Calculated properties

crystal	method	remark	harmonic Gibbs free energy of adsorption at 10 Pa and 200 °C [eV]	harmonic Gibbs free energy of adsorption at 10 Pa and 300 °C [eV]	harmonic Gibbs free energy of adsorption at 10 Pa and 400 °C [eV]
CH₃CHCH₂* on Ir(111)	rev-vdW-DF2	this method missed its lab check on binding energies	-0.03	0.24	0.51
MoO2 adsorbed on Mo(110)	r2SCAN+rVV10//rev-vdW-DF2	the same calculation in rev-vdW-DF2 missed its lab check on binding energies; some starts fell apart, so it may be short-lived	-5.18	-4.89	-4.60